crystal & space group & theory & mean atomic volume [Å^3/atom] \\
\hline
Ti2FeNaO6 & Amm2 & r2SCAN meta-GGA & 12.2 \\